DFT results

r2SCAN+rVV10 run on (10-10) α-quartz SiO₂ bearing 7.6 vicinal OH groups per nm², etch step (*O)2SiF2 + H2O(g) → (*O)SiF2(OH) + *OH (H2O breaking the Si-O back bond; once the site has reacted with 1 HF), 1.31 nm² cell (remark: charges from the smooth valence density) finished: Bader effective charge of the reacting Si atom at the reaction's saddle point = 3.27 e, Bader effective charge of the reacting H atom at the reaction's saddle point = 0.67 e
r2SCAN+rVV10 run on MoCl₅ adsorption complex on clean Al(111), coverage 0.91 per nm², intact finished: energy cost of deforming the surface to its adsorbed geometry = 0.52 eV, distortion energy of the adsorbate, E_dist,ads = 2.28 eV, interaction energy (E_int) of the distorted fragments, adsorbate and surface = -6.60 eV, non-local dispersion part of the adsorption energy = -0.51 eV, ΔZPE_ads = 0.00 eV, ω_max of the adsorbate (harmonic) = 355 cm-1
r2SCAN+rVV10 run on H/Si(001)-(2×1) (fully covered apart from the reacting sites), band of the bend of GeH bonded to Ge and two Si (2 modes per cell) at the reacting site after the step SbH3(g) → SbH2* + H* (at the two atoms of one dimer (bare Ge and bare Ge)), 2.4 nm² cell (remark: not checked against measurements; the product may have lower forms) finished: infrared intensity per cell for polarization perpendicular to the surface = 0.5 km/mol
DD-PBE0 on HSE06 geometries run on rutile stannic oxide, Pd_Sn, charge +1, spin 1/2, about C2v symmetry, nucleus: Sn with 6 O at 2.05 to 2.10 Å, 5.49 Å from the atom with the most spin, mean of 2 alike finished: integrated spin magnetization in the atom's Voronoi volume = -0.001 electrons
r²SCAN run on alpha-aluminum oxide [R-3c], Moᵢ, net spin 1 μB at charge -1 and 0 μB at charge -2 (remark: one charge is never the lowest (negative U); such barriers missed their lab check, and real ones can be far lower) finished: Eb,n (classical, CC diagram, q = -1 before capture) = 0.00 eV, Marcus-theory energy barrier to electron capture, initial charge -1 = 0.00 eV
r²SCAN run on monoclinic gallium(III) oxide, Mg_Ga, charge -1, at a 6-fold site of Ga, Cs symmetry, atom: the defect's Mg, with 6 O as neighbours finished: highest single-atom vibrational wavenumber with all other atoms frozen = 397 cm-1, single-atom vibrational frequency along the axis of intermediate stiffness with all other atoms frozen = 393 cm-1, Einstein wavenumber along the softest principal axis (all other atoms fixed) = 332 cm-1
DD-PBE0 on HSE06 geometries run on wurtzite aluminum nitride [P6₃mc], Sc_Al–Nᵢ center, charge 0, spin 1/2, about Cs symmetry, nucleus: Al with 4 N at 1.87 to 1.90 Å, 4.49 Å from the atom with the most spin, mean of 2 alike (remark: the isotropic part lacks core polarization) finished: a_iso(²⁷Al) = 12.3 MHz, ²⁷Al dipolar hyperfine coupling b (A∥ = a_iso + 2b) = 1.27 MHz
LAK on r2SCAN geometries run on amorphous oxide of Ga and Zn in the atomic ratio 1:1, O atom (bonded to 2 Ga and 2 Zn; 3.59 Å from the defect) at an O vacancy (charge 0; the missing O was bonded to 1 Ga and 2 Zn; nearest metals Zn at 1.4 Å, Ga at 1.7 Å, Zn at 1.9 Å, Ga at 3.1 Å and Ga at 3.4 Å) (remark: such values missed their lab check; a learned potential made the glass) finished: ¹⁷O quadrupole coupling constant (C_Q) = 2.24 MHz
DD-RSH-CAM run on HfSiO4 [I41/amd], Ta on Si's site (remark: spin-orbit coupling matters here, and is left out; less sure for a partly filled d or f shell; this method missed its lab check) finished: (0/+) CTL above the VBM = 6.24 eV, (0/+) CTL below the CBM = 2.65 eV, (−/0) CTL above the VBM = 7.46 eV, (−/0) CTL below the CBM = 1.43 eV, (4−/−) CTL above the VBM = 7.55 eV, (4−/−) CTL below the CBM = 1.34 eV
optB88-vdW//rev-vdW-DF2 run on surface reaction SiH(CH₃)₃_ads → Si(CH₃)₃_ads + H_ads on Ru(0001) with 11.8 × 10¹⁴ cm⁻² of preadsorbed F, 1.02 nm² cell (remark: the same calculation in rev-vdW-DF2 missed its lab check on clean surfaces' barriers; the barrier may be too high, as the path starts above the reactants' lowest state; the clean surface's value is doubtful) finished: change in apparent activation energy relative to the clean surface, both measured from the gas phase = 0.51 eV
r2SCAN-D4//ωB97X-D3(BJ) run on the gas-phase dissociative electron attachment e⁻ + CrO2(OH)(OtBu) → CrO2(OtBu) + OH⁻ (remark: not checked against measurements; the double hybrid and the other functionals disagree) finished: Eth (thermochemical, 0 K) = 2.18 eV
r2SCAN+rVV10 run on atomic N adsorbed on bare ZrN(100), coverage 0.73 per nm² finished: min. d(N–Zr), adsorbate N to surface Zr = 2.00 Å
r²SCAN run on amorphous phase of In-Ga-Zn-O with 3:1:2 cation stoichiometry, In atom (with a share of the trapped electrons; neighbours O at 2.08, 2.14, 2.19, 2.29 and 2.43 Å; nearest metal Ga at 2.85 Å; 2.31 Å from the defect) at an O vacancy (charge 0; the missing O was bonded to 3 In and 1 Ga; nearest metals In at 1.5 Å, Ga at 1.8 Å, In at 2.3 Å, In at 2.4 Å and Zn at 3.0 Å) (remark: such values missed their lab check, which had only other elements; a learned potential made the glass; it may ionize in a larger cell) finished: quadrupole coupling constant C_Q of ¹¹⁵In = 241 MHz, electric field gradient asymmetry parameter = 0.42
LAK on r2SCAN geometries run on amorphous phase of In-Ga-Zn-O with 2:1:3 cation stoichiometry, Zn atom (bonded to 4 O; 2.40 Å from the defect) at an O vacancy (charge +2; the missing O was bonded to 2 Ga and 2 Zn; nearest metals Ga at 1.9 Å, Zn at 2.4 Å, Ga at 2.4 Å, Zn at 2.5 Å and Zn at 3.6 Å) (remark: such values missed their lab check; a learned potential made the glass; includes a lasting rearrangement of the glass) finished: C_Q(⁶⁷Zn) = -21.3 MHz
r2SCAN+rVV10 run on β-Si3N4(0001) with 6.0 NH2 and 6.0 NH per nm², band of the antisymmetric N-H stretch of weakly hydrogen-bonded NH2 bonded to Si (5 modes per cell) at the reacting site after the step N-H* + MoF6 → N-MoF5* + HF, 1.5 nm² cell (remark: other bonds also changed, which the equation doesn't show; the product may have lower forms) finished: average length of the stretching bonds = 1.010 Å, Cartesian harmonic force constant k coupling the two atoms along their bond = 42.3 eV/Å², length of the H···F or H···N hydrogen bond = 2.38 Å
r²SCAN run on amorphous oxide of In and Ga in the atomic ratio 2:1, In atom (bonded to 5 O and 1 H; to 6 O without the defect; 2.21 Å from the defect) at an O vacancy holding two H (charge 0; as two H on metals; the missing O was bonded to 4 In; nearest metals In at 2.2 Å, In at 2.2 Å, In at 2.3 Å, In at 2.4 Å and Ga at 3.7 Å) (remark: such values missed their lab check, which had only other elements; a learned potential made the glass) finished: quadrupole coupling constant C_Q of ¹¹⁵In = -173 MHz, electric field gradient asymmetry parameter = 0.80
r²SCAN run on amorphous phase of In-Ga-Zn-O with 1:3:2 cation stoichiometry, O atom (bonded to 2 In and 1 Ga; 3.96 Å from the defect) at interstitial H (charge -1; as a hydroxyl; nearest metals Zn at 2.4 Å, Zn at 2.4 Å, Zn at 2.4 Å, Ga at 2.6 Å and In at 2.7 Å) (remark: not checked against measurements; a learned potential made the glass; metals trap two of the electrons, and in HSE06 such forms are almost never as stable as charge +1; includes a lasting rearrangement of the glass; without the cell's charged background, about 0.2 eV higher per unit of positive charge; with the core hole its sign may differ) finished: initial-state O 1s core-level binding energy shift relative to the O average in the defect-free film = -0.14 eV, O 1s binding energy shift in the initial-state approximation, relative to the same atom without the defect = -0.15 eV
HSE06 run on ZrO2 [Pca21], In on Zr's site (remark: the host's gap may be too narrow; not checked against measurements) finished: (−/+) CTL above the VBM = 0.93 eV
r2SCAN+rVV10 with HSE06 band edges run on GaAlSb2 [P-4m2], In on Al's site, an ordered alloy, with the pure elements as reservoirs (remark: not checked against measurements) finished: defect formation energy at mid-gap = 0.16 eV, favored charge state for the Fermi level at the gap center = 0.00 e
RPBE//rev-vdW-DF2 run on surface reaction BH₃_ads → BH₂_ads + H_ads on Mo(110) with 6.2 × 10¹⁴ cm⁻² of preadsorbed I, 1.12 nm² cell finished: activation energy from the adsorbed reactant = 0.15 eV, Ea of the reverse step, with the products adsorbed apart as the reference = 0.50 eV, change in apparent activation energy relative to the clean surface, both measured from the gas phase = 0.98 eV
PBEsol ΔSCF on r2SCAN+rVV10 geometries run on 0.25 ML O(fcc)/Ir(111)-(2×2), I atom (bonded to Ti, and to Ir of the surface) of intact adsorbed TiI4, coverage 0.98 per nm² (remark: not checked against measurements; at best metastable, as a reacted form is lower; a bond of the surface opens) finished: core-level I 3d5/2 binding-energy shift (relative to I bonded to Ti in gaseous titanium tetraiodide, after adding the adsorbate-free surface's work function) = -1.52 eV
r2SCAN+rVV10 run on Be+Zr co-substituted rocksalt GaN (cation-site fractions: 4.17% Be, 4.17% Zr), stress-free, one quasi-random Ga44Be2Zr2N48 cell (remark: not checked against measurements) finished: lattice constant a = 4.231 Å
LDA run on AcBbA BcCaB to AcBbA CaAbC sliding transition in a bilayer of α-In₂Se₃-type In₂Te₃ with the fourfold sides facing, sites lettered from the bottom, anions in capitals (remark: the same calculation in r2SCAN+rVV10 missed its lab check; a layer's own planes slip at some shifts, so it may keep its form only by symmetry) finished: domain wall (DW) width (shear type, Frenkel-Kontorova estimate) = 2.90 nm
PBEsol with a finer k-mesh on r2SCAN+rVV10 geometries run on a shorted capacitor of polar (Pca21) Hf0.5Zr0.5O2 (001) between Si-ended CoSi2(001) electrodes, 8 cation planes thick, ordered alloy, fluorite-type CoSi2 strained to fit the film, abrupt single-domain model, polarization counted from cubic fluorite, with 1/2 O added and 1/2 H added for each outermost cation at its top interface, at the top electrode (remark: the same calculation in r2SCAN+rVV10 missed its lab check; the electrode is strained by up to 5.1%; an electrode reconstructed; electrons in the film probably pin an interface's barrier; includes any change in the interface's bonding) finished: switching-induced shift of the electron injection barrier (P away from minus toward the electrode) = 1.70 eV